BiIr4O12Y in C2/m
functional: r2SCAN
DOS within ~0.4 eV of EF: 0.479 states/eV per atom
spin polarization around the Fermi energy: -41.42 %
largest atomic spin magnetic moment: 0.613 μB
mixing energy relative to Ir2BiO6 and Ir2YO6 in the P-31m structure: 2.102 meV per atom

VNi2Al in P4/mmm
functional: r2SCAN+rVV10
DOS within ~0.4 eV of EF: 0.857 states/eV per atom

Hf2MoS4Te4W in Cm
functional: r2SCAN+D3(BJ)
DOS within ~0.4 eV of EF: 0.365 states/eV per atom

Ge5Sn3 in Fmm2
functional: HSE06
DOS within ~0.4 eV of EF: 0.038 states/eV per atom

PdPtTi in Pnma, neutral titanium antisite on the palladium site, simulation box of 24 atoms
functional: r2SCAN
DOS within ~0.4 eV of EF: 0.682 states/eV per atom

Ge4Si5Sn3 in P1
functional: rev-vdW-DF2
DOS within ~0.4 eV of EF: 0.091 states/eV per atom

WCoNi2 in I-4m2, neutral Ni vacancy (site 1 of 2), 32-atom cell
functional: HSE06
DOS within ~0.4 eV of EF: 0.433 states/eV per atom

Al3Co in Cmcm, neutral cobalt-site vacancy, simulation box of 24 atoms
functional: PBEsol
DOS within ~0.4 eV of EF: 0.342 states/eV per atom

Ba6F2NO3 in C2/m, neutral oxygen-site vacancy (site 1 of 2), simulation box of 36 atoms
functional: SG4
DOS within ~0.4 eV of EF: 0.272 states/eV per atom

rock-salt InSe in Fm-3m, Re substituting for In, 1 in 16
functional: PBEsol
DOS within ~0.4 eV of EF: 0.378 states/eV per atom

Co2NbRu4Ta in Pmm2, zirconium incorporated on the tantalum sublattice, 1 of 4 replaced
functional: BEEF-vdW
DOS within ~0.4 eV of EF: 1.228 states/eV per atom

MgCu2O3 in Pmmn, Na substituting for Cu, 12.5% Na
functional: LDA
DOS within ~0.4 eV of EF: 0.359 states/eV per atom

A15 Mo3Pt in Pm-3n
functional: PBEsol
DOS within ~0.4 eV of EF: 0.953 states/eV per atom
polycrystalline shear modulus in the Voigt-Reuss-Hill approximation: 96.29 GPa
isotropic Young's modulus in the Voigt–Reuss–Hill (VRH) scheme: 260.2 GPa
c11: 532.5 GPa
c12: 171.4 GPa
c44: 61.45 GPa

C2GaTi4 in Cmcm, neutral titanium-site vacancy (14-fold site), simulation box of 42 atoms
functional: HSE06
DOS within ~0.4 eV of EF: 0.378 states/eV per atom

AuPd14Sc in P4/mmm, neutral palladium-site vacancy (site 2 of 5), simulation box of 32 atoms
functional: AM05
DOS within ~0.4 eV of EF: 1.298 states/eV per atom

Ra2Si in Fm-3m, N substituting for Si, 1 in 8
functional: PBEsol
DOS within ~0.4 eV of EF: 0.581 states/eV per atom

SbZr in Cmcm, neutral zirconium-site vacancy (10-fold site), simulation box of 36 atoms
functional: HSEsol
DOS within ~0.4 eV of EF: 0.475 states/eV per atom

Y2Pd5Ag in I4/mmm
functional: r2SCAN
DOS within ~0.4 eV of EF: 0.167 states/eV per atom

SnGe2 in Cm, Si substituting for Sn (next to 1 Ge and 3 Sn), 1 in 12
functional: HSE06
remark: doubtful: the average over energy may be far from the value at the Fermi level itself, and can even change the other way
DOS within ~0.4 eV of EF: 0.034 states/eV per atom

Al5Co2 in P6_3/mmc, rhodium incorporated on the cobalt sublattice (6-fold site), 1 of 8 replaced
functional: PBEsol
remark: doubtful: the average over energy may be far from the value at the Fermi level itself, and can even change the other way
DOS within ~0.4 eV of EF: 0.272 states/eV per atom

Ge6Mn6Sc in P6/mmm, antimony incorporated on the germanium sublattice (site 3 of 3), 1 of 18 replaced
functional: HSE03
remark: doubtful: the cells may be in different spin or electronic states, so their differences needn't come from the stated change
DOS within ~0.4 eV of EF: 0.451 states/eV per atom
spin polarization around the Fermi energy: -34.04 %
M_tot per cell: 53.71 μB
largest atomic spin magnetic moment: 3.523 μB

Ta4Mo3 in R3m, W substituting for Mo (next to 1 Mo and 7 Ta), 1 in 12
functional: HSE06
DOS within ~0.4 eV of EF: 0.721 states/eV per atom

Sr2CaAg2 in P4/mbm, Eu substituting for Sr, 1 in 12
functional: HSE06
DOS within ~0.4 eV of EF: 0.575 states/eV per atom
spin polarization around the Fermi energy: 2.24 %
M_tot per cell: 7.822 μB
largest atomic spin magnetic moment: 7.064 μB

AuInSb in F-43m, bismuth incorporated on the antimony sublattice, 1 of 8 replaced
functional: PBEsol
DOS within ~0.4 eV of EF: 0.522 states/eV per atom

C6Hf3NbTa2 in P3m1, titanium incorporated on the hafnium sublattice (site 2 of 3), 1 of 9 replaced
functional: LDA
DOS within ~0.4 eV of EF: 0.262 states/eV per atom

Ta4AuC3 in P63/mmc, B substituting for C (site 2 of 2), 16.7% B
functional: HSE06
DOS within ~0.4 eV of EF: 0.325 states/eV per atom

Hf3Rh2Zr in P4/mmm, neutral hafnium-site vacancy (13-fold site), simulation box of 24 atoms
functional: HSE06
DOS within ~0.4 eV of EF: 0.636 states/eV per atom

6R-Se2Ta in R3m, germanium incorporated on the tantalum sublattice (site 2 of 2), 1 of 8 replaced
functional: LDA+U
DOS within ~0.4 eV of EF: 0.510 states/eV per atom

Ag2Ca3P4Zn2 in P-3m1, neutral silver antisite on the phosphorus site (3-fold site), simulation box of 33 atoms
functional: HSE06
DOS within ~0.4 eV of EF: 0.186 states/eV per atom

AsCoHf in Pnma
functional: HSE06
DOS within ~0.4 eV of EF: 0.207 states/eV per atom

CrGaMg14 in P-6m2, neutral chromium antisite on the magnesium site (next to 1 Cr, 1 Ga and 10 Mg), simulation box of 32 atoms
functional: r2SCAN+rVV10
DOS within ~0.4 eV of EF: 0.359 states/eV per atom
spin polarization around the Fermi energy: -6.24 %
M_tot per cell: 12.59 μB
largest atomic spin magnetic moment: 4.217 μB

MnNi3Te3Se in R3m
functional: LDA
DOS within ~0.4 eV of EF: 0.715 states/eV per atom